r2SCAN+rVV10 with HSE06 band edges gives AlInP2(100) [zincblende (110)]/BaMoO4(001), fit 2 an E_v(AlInP2) - E_v(BaMoO4) of 3.64 eV and an E_c(AlInP2) - E_c(BaMoO4) of 0.303 eV. r2SCAN+rVV10 gives P42/mnm SnO2(100) on Pnma BaSi2O5(100) an ideal work of separation (W_sep) of 0.346 J m⁻². r2SCAN+rVV10 predicts that a ScAl3(110)/LaLuO3(100) stack (remark: this method failed a lab check: work of separation) has an ideal work of separation (W_sep) of 2.08 J m⁻². r2SCAN gives Co5Rh4 (I4/mmm, no. 139) an average volume per atom of 12.5 Å³/atom.